{"formula": "F-terminated m-HfO₂(1̄11) (18.3 F nm⁻²)", "case": "N atom (bonded to 2 C and Hf; one of 3 alike) of intact adsorbed Hf(NEtMe)4, surface coverage 0.76 nm⁻²", "xc": "r2SCAN+rVV10", "remark": "the surface is metastable, as it has a lower form; a bond of the surface opens", "length of the N–C bond [angstrom]": 1.46, "length of the N–Hf bond [angstrom]": 2.01, "vertical offset Δz from the highest non-H atom of the pre-adsorption surface [angstrom]": 2.7}
{"formula": "clean TiN(100) surface", "case": "N atom (bonded to 2 C and Sn, and to Ti of the surface) of intact adsorbed Sn(NMe2)4, surface coverage 0.86 nm⁻²", "xc": "r2SCAN+rVV10", "remark": "at best metastable, as a reacted form is lower", "length of the N–C bond [angstrom]": 1.48, "length of the N–Sn bond [angstrom]": 2.12, "N–Ti bond length to the surface [angstrom]": 2.53, "vertical offset Δz from the highest non-H atom of the pre-adsorption surface [angstrom]": 2.4}
{"formula": "bare Ge(100), with buckled dimers (p(2×2))", "case": "N atom (in C6H18N3Ti; bonded to 2 C and Ti, and to Ge of the surface) of the adsorbed product of the step Ti(NMe2)4 → Ti(NMe2)3* + NMe2*, coverage 0.78 per nm²", "xc": "r2SCAN+rVV10", "remark": "the product may have lower forms", "length of the N–C bond [angstrom]": 1.47, "length of the N–Ti bond [angstrom]": 2.14, "N–Ge bond length to the surface [angstrom]": 2.02, "vertical offset Δz from the highest non-H atom of the pre-adsorption surface [angstrom]": 1.2}
{"formula": "bare β-Si3N4(0001)", "case": "N atom (bonded to C and W) of intact adsorbed W(NtBu)2(NMe2)2, coverage 0.67 per nm²", "xc": "r2SCAN+rVV10", "remark": "the surface is metastable, as it has a lower form; partly dissociated, with a bond stretched by over 18%", "length of the N–C bond [angstrom]": 1.48, "length of the N–W bond [angstrom]": 1.77, "vertical offset Δz from the highest non-H atom of the pre-adsorption surface [angstrom]": 2.9}